Relaxed structures from a DFT study of the gas-phase reaction Ru(dmbd)(CO)2 + SiH3NHSiH3 → RuH(N(SiH3)2)(dmbd)(CO)2; second reactant: a molecular model of an imide bridge, surface modeled: silicon nitride, dmbd: 2,3-dimethylbutadiene

They can include metastable forms and fragments. Learned potentials proposed many of the starting structures.

A free molecule (8 C, 17 H, 1 N, 2 O, 1 Ru and 2 Si atoms, singlet), relaxed in ωB97X-D3(BJ):
31
pbc="F F F"
Ru -1.163 0.071 0.992
C 1.594 1.656 -1.74
H 0.994 2.563 -1.842
H 2.679 1.777 -1.789
C 1.053 0.443 -1.543
C 1.918 -0.785 -1.416
H 1.721 -1.3 -0.464
H 2.982 -0.512 -1.455
H 1.71 -1.493 -2.235
C -0.435 0.263 -1.51
C -1 -0.951 -1.217
H -0.382 -1.823 -0.999
H -2.055 -1.132 -1.436
C -1.29 1.367 -2.096
H -1.154 2.329 -1.582
H -2.356 1.105 -2.057
H -1.007 1.518 -3.151
C -0.274 1.738 1.048
O 0.235 2.755 1.126
C -2.825 0.884 0.675
O -3.855 1.362 0.528
H -1.426 0.305 2.527
Si 1.794 -0.489 2.434
H 1.359 0.18 3.697
H 2.801 -1.526 2.806
H 2.485 0.543 1.611
N 0.519 -1.17 1.544
Si -0.706 -2.227 1.897
H -0.79 -3.471 1.09
H -1.111 -2.516 3.294
H -2.014 -1.463 1.265

A free molecule (8 C, 17 H, 1 N, 2 O, 1 Ru and 2 Si atoms, singlet), relaxed in ωB97X-D3(BJ):
31
pbc="F F F"
Ru -0.718 0.127 1.01
C 1.234 0.877 -0.286
H 1.142 1.963 -0.267
H 2.013 0.434 0.338
C 0.596 0.118 -1.23
C 1.045 -1.308 -1.464
H 1.699 -1.33 -2.35
H 0.211 -1.994 -1.654
H 1.611 -1.678 -0.599
C -0.307 0.752 -2.245
C -0.966 0.016 -3.153
H -0.9 -1.073 -3.187
H -1.607 0.495 -3.898
C -0.41 2.259 -2.257
H -0.717 2.66 -1.279
H -1.145 2.592 -3.003
H 0.564 2.712 -2.504
C -2.179 0.972 0.181
O -3.114 1.437 -0.288
C -0.303 1.67 2.028
O -0.101 2.589 2.672
H -1.7 -0.195 2.2
Si 1.455 -0.825 3.356
H 2.33 -1.924 3.857
H 2.311 0.38 3.147
H 0.498 -0.482 4.453
N 0.703 -1.245 1.898
Si -0.453 -2.324 1.407
H -1.459 -2.88 2.343
H -1.282 -1.404 0.318
H -0.049 -3.389 0.457
